r2SCAN predicts that orthorhombic Co5Ca2Si4 (Fmmm, #69) has a plasma frequency of 2.66 eV, a Fermi-surface rms average of v_F of 3.63 ×10⁵ m/s, a resistivity–mean free path product (ρλ) of 29.2 ×10⁻¹⁶ Ω m², a lowest plasma frequency ω_p of 1.42 eV, a largest principal value of ω_p of 4.08 eV and a ρ_0λ along the best axis of 14.3 ×10⁻¹⁶ Ω m².
r2SCAN gives Hf4Ir7Si6 (Im-3m) a plasma frequency of 2.41 eV, a Fermi-surface rms average of v_F of 4.14 ×10⁵ m/s and a resistivity–mean free path product (ρλ) of 35.6 ×10⁻¹⁶ Ω m².
r2SCAN predicts that monoclinic Zn2Pd4Ti3 (C2/m, #12) has a plasma frequency of 2.30 eV, a Fermi-surface rms average of v_F of 2.48 ×10⁵ m/s, a resistivity–mean free path product (ρλ) of 25.8 ×10⁻¹⁶ Ω m², a lowest plasma frequency ω_p of 1.41 eV, a largest principal value of ω_p of 3.27 eV and a ρ_0λ along the best axis of 13.6 ×10⁻¹⁶ Ω m².
r2SCAN+rVV10 predicts that cubic Bi3Ba4 (I-43d, #220) has a plasma frequency of 1.57 eV, a Fermi-surface rms average of v_F of 1.89 ×10⁵ m/s and a resistivity–mean free path product (ρλ) of 43.8 ×10⁻¹⁶ Ω m².
r2SCAN gives rhombohedral AuAg2Mg4Ba (R-3m, #166) a plasma frequency of 4.48 eV, a Fermi-surface rms average of v_F of 5.93 ×10⁵ m/s, a resistivity–mean free path product (ρλ) of 16.7 ×10⁻¹⁶ Ω m², a lowest plasma frequency ω_p of 2.62 eV, a largest principal value of ω_p of 5.16 eV and a ρ_0λ along the best axis of 13.4 ×10⁻¹⁶ Ω m².
r2SCAN predicts that hexagonal In3Cu2IrMg3 (P-62m, #189) has a plasma frequency of 5.00 eV, a Fermi-surface rms average of v_F of 7.21 ×10⁵ m/s, a resistivity–mean free path product (ρλ) of 15.8 ×10⁻¹⁶ Ω m², a lowest plasma frequency ω_p of 4.20 eV, a largest principal value of ω_p of 5.35 eV and a ρ_0λ along the best axis of 14.3 ×10⁻¹⁶ Ω m².
r2SCAN gives ScHf3 (Pmmn) a plasma frequency of 3.23 eV, a Fermi-surface rms average of v_F of 3.65 ×10⁵ m/s, a resistivity–mean free path product (ρλ) of 18.5 ×10⁻¹⁶ Ω m², a lowest plasma frequency ω_p of 3.08 eV, a largest principal value of ω_p of 3.48 eV and a ρ_0λ along the best axis of 15.7 ×10⁻¹⁶ Ω m².
r2SCAN predicts that rhombohedral ZnPd6Ba2P (R-3m, #166) has a plasma frequency of 1.55 eV, a Fermi-surface rms average of v_F of 1.59 ×10⁵ m/s, a resistivity–mean free path product (ρλ) of 35.5 ×10⁻¹⁶ Ω m², a lowest plasma frequency ω_p of 1.03 eV, a largest principal value of ω_p of 1.75 eV and a ρ_0λ along the best axis of 28.4 ×10⁻¹⁶ Ω m².
r2SCAN predicts that tetragonal Cu2As (P4/nmm, #129) has a plasma frequency of 6.26 eV, a Fermi-surface rms average of v_F of 8.11 ×10⁵ m/s, a resistivity–mean free path product (ρλ) of 10.5 ×10⁻¹⁶ Ω m², a lowest plasma frequency ω_p of 5.30 eV, a largest principal value of ω_p of 6.69 eV and a ρ_0λ along the best axis of 9.48 ×10⁻¹⁶ Ω m².
r2SCAN predicts that Ti3NbC2As2 (P3m1) has a plasma frequency of 3.05 eV, a Fermi-surface rms average of v_F of 2.92 ×10⁵ m/s and a resistivity–mean free path product (ρλ) of 16.7 ×10⁻¹⁶ Ω m².
r2SCAN predicts that monoclinic Ru2Y2Si2B (C2/m, #12) has a plasma frequency of 3.06 eV, a Fermi-surface rms average of v_F of 4.25 ×10⁵ m/s, a resistivity–mean free path product (ρλ) of 24.0 ×10⁻¹⁶ Ω m², a lowest plasma frequency ω_p of 2.06 eV, a largest principal value of ω_p of 3.51 eV and a ρ_0λ along the best axis of 19.0 ×10⁻¹⁶ Ω m².
r2SCAN gives monoclinic Y6BSe3S2 (C2/m, #12) a plasma frequency of 3.98 eV, a Fermi-surface rms average of v_F of 6.26 ×10⁵ m/s, a resistivity–mean free path product (ρλ) of 20.1 ×10⁻¹⁶ Ω m², a lowest plasma frequency ω_p of 3.34 eV, a largest principal value of ω_p of 4.30 eV and a ρ_0λ along the best axis of 17.0 ×10⁻¹⁶ Ω m².